[r2SCAN meta-GGA] monoclinic MnHf2TaN5 (Cm, no. 8): formation energy = -1.42 eV/atom
[r2SCAN meta-GGA] tetragonal MoCoPt2 (I4/mmm, no. 139): formation energy = -0.19 eV/atom
[r2SCAN meta-GGA] orthorhombic Fe3Pd2Pt (Cmmm, no. 65): formation energy = -0.20 eV/atom
[r2SCAN meta-GGA] trigonal LiHoCdP2 (P3m1, no. 156): formation energy = -1.05 eV/atom
[r2SCAN meta-GGA] monoclinic GeMoO4 (P2_1/c, no. 14): formation energy = -1.91 eV/atom
[r2SCAN+U] triclinic NaTlRhMo2O3(PO4)3 (P1, no. 1): formation energy = -2.05 eV/atom
[r2SCAN meta-GGA] tetragonal Zr4MnSi (P4/mcc, no. 124): formation energy = -0.38 eV/atom
[r2SCAN meta-GGA] orthorhombic SrLa2ZnO5 (Pnma, no. 62): formation energy = -2.95 eV/atom
[r2SCAN meta-GGA] tetragonal AuInSe2 (P4_2/m, no. 84): formation energy = -0.44 eV/atom
[r2SCAN+rVV10] K4Mg2TiIrO6F6 (I4/mmm): formation energy = -2.78 eV/atom
[r2SCAN meta-GGA] SrLa3SbSe4 (R3): formation energy = -2.10 eV/atom
[r2SCAN meta-GGA] monoclinic YGaMoO6 (P2_1, no. 4): formation energy = -2.61 eV/atom